Calculated properties

compound & case & functional & remark & result \\
\hline
the reaction CHCHC* → CCHC* + H* on Rh(111) precovered with 4.0 N per nm² & 1.01 nm² cell & optB88-vdW//rev-vdW-DF2 & the same calculation in rev-vdW-DF2 missed its lab check on clean surfaces' barriers; the layer rearranges into a higher form than its reference, and a lower one may exist & activation barrier from the adsorbed reactant 0.97 eV; reverse activation barrier from the separately adsorbed products 0.38 eV; energy of the transition state less that on the clean surface, both relative to the gas 0.50 eV \\
the reaction (Cp)* → CHCHCHCHCH* on Co(0001) & - & optB88-vdW//rev-vdW-DF2 & the same calculation in rev-vdW-DF2 missed its lab check & activation barrier from the adsorbed reactant 0.86 eV \\
loss of one F atom from adsorbed SiF$_3$ to the surface, forming SiF$_2$* and F*, on Si-terminated NbSi$_2$(10$\bar{1}$2) & - & r2SCAN+rVV10//rev-vdW-DF2 & the same calculation in rev-vdW-DF2 missed its lab check; the top lies below the separated reactants or products & activation barrier from the adsorbed reactant 0.21 eV \\
surface reaction SiH$_3$Cl* → SiH$_3$* + Cl* on the Ni-terminated δ-Ni$_2$Si(100) surface (axes b < a < c) & - & RPBE//rev-vdW-DF2 & the barrier may be too low, as DFT didn't follow the whole path; it probably has a faster way to split & activation barrier from the adsorbed reactant 0.66 eV; energy of the transition state relative to the gas-phase reactant -0.40 eV \\
the reaction CH2C* → CH2* + C* on Mo/N-terminated β-Mo2N(001) & - & rev-vdW-DF2 & this method missed its lab check & activation barrier from the adsorbed reactant 1.21 eV \\
Al–ligand bond scission in Al(CH$_3$CH(CH$_2$)CH$_3$)F* yielding AlF* and CH$_3$CH(CH$_2$)CH$_3$* on the Al/Ir-terminated (110) surface of IrAl & - & r2SCAN+rVV10//rev-vdW-DF2 & the same calculation in rev-vdW-DF2 missed its lab check & activation barrier from the adsorbed reactant 0.57 eV \\
the reaction cyclo[C(CH2CH3)(SiI2)CHCHCHCH]* → (EtCp)* + SiI2* on Si-terminated NiSi2(111) & - & r2SCAN+rVV10//rev-vdW-DF2 & the same calculation in rev-vdW-DF2 missed its lab check; a reactant or product has no intact minimum & activation barrier from the adsorbed reactant 1.08 eV \\
the reaction NH3* → NH2* + H* on Mo(110) precovered with 2.9 (CH3)3CN per nm² & 1.75 nm² cell & rev-vdW-DF2 & this method missed its lab check on clean surfaces' barriers & activation barrier from the adsorbed reactant 0.65 eV; reverse activation barrier from the separately adsorbed products 1.66 eV \\
elementary step HCO* → CH* + O* at the Al/Rh-terminated (110) surface of RhAl & - & r2SCAN+rVV10//rev-vdW-DF2 & the same calculation in rev-vdW-DF2 missed its lab check & activation barrier from the adsorbed reactant 1.14 eV \\
TaNF$_2$* → TaNF* + F* on the N-terminated ε-TaN(10$\bar{1}$1) surface & - & r2SCAN+rVV10//rev-vdW-DF2 & the same calculation in rev-vdW-DF2 missed its lab check & activation barrier from the adsorbed reactant 0.68 eV \\
the reaction CH3C(CH3)N* → CH3C(CH2)N* + H* on Si-terminated TaSi2(10-12) & - & optB88-vdW//rev-vdW-DF2 & the same calculation in rev-vdW-DF2 missed its lab check & activation barrier from the adsorbed reactant 1.13 eV \\
CHCHC(ads) → CCHC(ads) + H(ads) on C54-TiSi$_2$(131) (Si/Ti termination, a < b < c) & - & rev-vdW-DF2 & this method missed its lab check & activation barrier from the adsorbed reactant 0.92 eV \\